Relaxed structures from a DFT study of SiCl3F adsorbed on Si-terminated ZrSi2(021) (axes c < a < b)

They can include metastable forms and reference structures, such as a clean host or a free molecule. Learned potentials proposed many of the starting structures, and made any amorphous part.

A slab (Cl3FSi37Zr18), relaxed in rev-vdW-DF2 with the first 30 atoms held:
59
Lattice="9.9472 0 0 -3.7619 9.2084 0 0 0 27.5" pbc="T T F"
Si 2.498 0.55 6
Si 4.559 3.619 6
Si 6.621 6.689 6
Si 7.399 1.712 6.352
Si -0.487 4.781 6.352
Si 1.575 7.851 6.352
Zr 9.669 0.187 7.045
Zr 1.783 3.256 7.045
Zr 3.845 6.326 7.045
Zr 4.782 1.242 7.301
Zr 6.844 4.311 7.301
Zr -1.041 7.381 7.301
Si -0.833 2.787 7.993
Si 1.229 5.856 7.993
Si 3.291 8.926 7.993
Si 2.007 0.879 8.345
Si 4.068 3.949 8.345
Si 6.13 7.018 8.345
Si 5.917 2.707 9.291
Si -1.969 5.777 9.291
Si 0.093 8.846 9.291
Si 8.756 0.8 9.642
Si 0.871 3.869 9.642
Si 2.932 6.939 9.642
Zr 3.141 2.345 10.335
Zr 5.202 5.414 10.335
Zr -2.683 8.484 10.335
Zr 6.14 0.33 10.591
Zr 8.202 3.4 10.591
Zr 0.316 6.469 10.591
Si 0.515 1.883 11.278
Si 2.576 4.951 11.279
Si 4.638 8.02 11.278
Si 5.393 3.06 11.667
Si -2.494 6.128 11.667
Si -0.43 9.198 11.665
Si 7.221 1.831 12.595
Si -0.664 4.9 12.594
Si 1.398 7.97 12.596
Si 2.258 2.935 13.001
Si 4.317 6.003 13.002
Si -3.563 9.082 12.997
Zr 4.559 1.393 13.645
Zr 6.621 4.462 13.649
Zr -1.264 7.53 13.641
Zr -0.395 2.492 13.872
Zr 1.667 5.561 13.869
Zr 3.73 8.631 13.866
Si 1.815 1.009 14.53
Si 3.869 4.07 14.529
Si 5.942 7.153 14.503
Si 7.027 1.96 14.934
Si -0.857 5.034 14.933
Si 1.203 8.101 14.936
F 6.321 4.784 17.347
Cl 4.162 6.657 18.081
Cl -2.526 7.416 18.097
Si 6.039 5.957 18.387
Cl 6.215 5.181 20.253

A slab (Cl3FSi37Zr18), relaxed in rev-vdW-DF2 with the first 30 atoms held:
59
Lattice="9.9472 0 0 -3.7619 9.2084 0 0 0 27.5" pbc="T T F"
Si 2.498 0.55 6
Si 4.559 3.619 6
Si 6.621 6.689 6
Si 7.399 1.712 6.352
Si -0.487 4.781 6.352
Si 1.575 7.851 6.352
Zr 9.669 0.187 7.045
Zr 1.783 3.256 7.045
Zr 3.845 6.326 7.045
Zr 4.782 1.242 7.301
Zr 6.844 4.311 7.301
Zr -1.041 7.381 7.301
Si -0.833 2.787 7.993
Si 1.229 5.856 7.993
Si 3.291 8.926 7.993
Si 2.007 0.879 8.345
Si 4.068 3.949 8.345
Si 6.13 7.018 8.345
Si 5.917 2.707 9.291
Si -1.969 5.777 9.291
Si 0.093 8.846 9.291
Si 8.756 0.8 9.642
Si 0.871 3.869 9.642
Si 2.932 6.939 9.642
Zr 3.141 2.345 10.335
Zr 5.202 5.414 10.335
Zr -2.683 8.484 10.335
Zr 6.14 0.33 10.591
Zr 8.202 3.4 10.591
Zr 0.316 6.469 10.591
Si 0.514 1.882 11.278
Si 2.576 4.951 11.278
Si 4.638 8.021 11.278
Si 5.393 3.059 11.667
Si -2.493 6.129 11.667
Si -0.432 9.199 11.667
Si 7.221 1.831 12.597
Si -0.665 4.901 12.597
Si 1.398 7.97 12.595
Si 2.261 2.943 12.999
Si 4.32 6.007 12.998
Si -3.569 9.072 12.999
Zr 4.559 1.391 13.645
Zr 6.62 4.462 13.646
Zr -1.264 7.532 13.645
Zr -0.392 2.491 13.867
Zr 1.668 5.562 13.871
Zr 3.729 8.631 13.871
Si 1.817 1.007 14.499
Si 3.879 4.086 14.527
Si 5.931 7.141 14.527
Si 7.028 1.962 14.937
Si -0.858 5.029 14.937
Si 1.203 8.101 14.933
Cl 3.894 1.624 17.814
Cl -1.735 8.059 17.811
Cl 0.581 1.84 18.231
Si 2.239 0.723 18.576
F 2.431 0.591 20.145

A slab (Cl3FSi37Zr18), relaxed in rev-vdW-DF2 with the first 30 atoms held:
59
Lattice="9.9472 0 0 -3.7619 9.2084 0 0 0 27.5" pbc="T T F"
Si 2.498 0.55 6
Si 4.559 3.619 6
Si 6.621 6.689 6
Si 7.399 1.712 6.352
Si -0.487 4.781 6.352
Si 1.575 7.851 6.352
Zr 9.669 0.187 7.045
Zr 1.783 3.256 7.045
Zr 3.845 6.326 7.045
Zr 4.782 1.242 7.301
Zr 6.844 4.311 7.301
Zr -1.041 7.381 7.301
Si -0.833 2.787 7.993
Si 1.229 5.856 7.993
Si 3.291 8.926 7.993
Si 2.007 0.879 8.345
Si 4.068 3.949 8.345
Si 6.13 7.018 8.345
Si 5.917 2.707 9.291
Si -1.969 5.777 9.291
Si 0.093 8.846 9.291
Si 8.756 0.8 9.642
Si 0.871 3.869 9.642
Si 2.932 6.939 9.642
Zr 3.141 2.345 10.335
Zr 5.202 5.414 10.335
Zr -2.683 8.484 10.335
Zr 6.14 0.33 10.591
Zr 8.202 3.4 10.591
Zr 0.316 6.469 10.591
Si 0.514 1.881 11.278
Si 2.576 4.952 11.278
Si 4.638 8.021 11.279
Si 5.393 3.059 11.665
Si -2.492 6.13 11.667
Si -0.432 9.197 11.667
Si 7.221 1.831 12.596
Si -0.664 4.901 12.595
Si 1.397 7.97 12.595
Si 2.26 2.942 12.997
Si 4.318 6.004 12.999
Si -3.568 9.073 13.004
Zr 4.559 1.392 13.641
Zr 6.621 4.462 13.644
Zr -1.265 7.531 13.65
Zr -0.393 2.492 13.867
Zr 1.666 5.562 13.872
Zr 3.729 8.63 13.868
Si 1.82 1.016 14.505
Si 3.876 4.078 14.53
Si 5.928 7.136 14.526
Si 7.026 1.962 14.935
Si -0.859 5.028 14.934
Si 1.204 8.103 14.934
F -1.633 7.791 17.312
Cl -0.102 0.381 18.015
Cl 3.134 1.213 18.182
Si -1.984 8.924 18.375
Cl -1.865 8.091 20.221

A slab (Cl3FSi37Zr18), relaxed in rev-vdW-DF2 with the first 30 atoms held:
59
Lattice="9.9472 0 0 -3.7619 9.2084 0 0 0 27.5" pbc="T T F"
Si 2.498 0.55 6
Si 4.559 3.619 6
Si 6.621 6.689 6
Si 7.399 1.712 6.352
Si -0.487 4.781 6.352
Si 1.575 7.851 6.352
Zr 9.669 0.187 7.045
Zr 1.783 3.256 7.045
Zr 3.845 6.326 7.045
Zr 4.782 1.242 7.301
Zr 6.844 4.311 7.301
Zr -1.041 7.381 7.301
Si -0.833 2.787 7.993
Si 1.229 5.856 7.993
Si 3.291 8.926 7.993
Si 2.007 0.879 8.345
Si 4.068 3.949 8.345
Si 6.13 7.018 8.345
Si 5.917 2.707 9.291
Si -1.969 5.777 9.291
Si 0.093 8.846 9.291
Si 8.756 0.8 9.642
Si 0.871 3.869 9.642
Si 2.932 6.939 9.642
Zr 3.141 2.345 10.335
Zr 5.202 5.414 10.335
Zr -2.683 8.484 10.335
Zr 6.14 0.33 10.591
Zr 8.202 3.4 10.591
Zr 0.316 6.469 10.591
Si 0.514 1.881 11.278
Si 2.576 4.951 11.278
Si 4.638 8.021 11.278
Si 5.392 3.059 11.667
Si -2.492 6.129 11.665
Si -0.431 9.199 11.667
Si 7.221 1.831 12.595
Si -0.664 4.901 12.596
Si 1.397 7.97 12.597
Si 2.253 2.932 12.999
Si 4.323 6.013 12.998
Si -3.566 9.076 12.999
Zr 4.559 1.393 13.648
Zr 6.621 4.461 13.641
Zr -1.265 7.532 13.645
Zr -0.395 2.491 13.87
Zr 1.669 5.56 13.868
Zr 3.729 8.632 13.872
Si 1.806 1.002 14.529
Si 3.881 4.077 14.496
Si 5.94 7.153 14.528
Si 7.027 1.965 14.934
Si -0.861 5.031 14.935
Si 1.204 8.097 14.936
Cl 4.167 1.714 17.763
Cl 5.362 4.83 17.956
Cl 2.059 4.291 18.066
Si 3.889 3.567 18.556
F 3.964 3.437 20.136

A slab (Cl3FSi37Zr18), relaxed in rev-vdW-DF2 with the first 30 atoms held:
59
Lattice="9.9472 0 0 -3.7619 9.2084 0 0 0 27.5" pbc="T T F"
Si 2.498 0.55 6
Si 4.559 3.619 6
Si 6.621 6.689 6
Si 7.399 1.712 6.352
Si -0.487 4.781 6.352
Si 1.575 7.851 6.352
Zr 9.669 0.187 7.045
Zr 1.783 3.256 7.045
Zr 3.845 6.326 7.045
Zr 4.782 1.242 7.301
Zr 6.844 4.311 7.301
Zr -1.041 7.381 7.301
Si -0.833 2.787 7.993
Si 1.229 5.856 7.993
Si 3.291 8.926 7.993
Si 2.007 0.879 8.345
Si 4.068 3.949 8.345
Si 6.13 7.018 8.345
Si 5.917 2.707 9.291
Si -1.969 5.777 9.291
Si 0.093 8.846 9.291
Si 8.756 0.8 9.642
Si 0.871 3.869 9.642
Si 2.932 6.939 9.642
Zr 3.141 2.345 10.335
Zr 5.202 5.414 10.335
Zr -2.683 8.484 10.335
Zr 6.14 0.33 10.591
Zr 8.202 3.4 10.591
Zr 0.316 6.469 10.591
Si 0.515 1.882 11.278
Si 2.577 4.951 11.279
Si 4.638 8.02 11.278
Si 5.394 3.061 11.668
Si -2.494 6.127 11.668
Si -0.43 9.198 11.665
Si 7.222 1.83 12.594
Si -0.663 4.9 12.593
Si 1.398 7.97 12.596
Si 2.258 2.935 12.999
Si 4.319 6.003 13.005
Si -3.563 9.08 12.997
Zr 4.56 1.393 13.644
Zr -1.264 7.53 13.642
Zr 6.623 4.461 13.651
Zr -0.395 2.492 13.872
Zr 1.669 5.561 13.868
Zr 3.731 8.63 13.865
Si 1.815 1.008 14.529
Si 3.868 4.067 14.528
Si 5.944 7.155 14.508
Si 7.028 1.957 14.932
Si -0.854 5.032 14.931
Si 1.203 8.1 14.936
F 6.356 4.639 17.254
Cl 4.265 6.522 18.134
Cl -2.403 7.193 18.122
Si 6.128 5.759 18.363
Cl 6.321 4.872 20.177
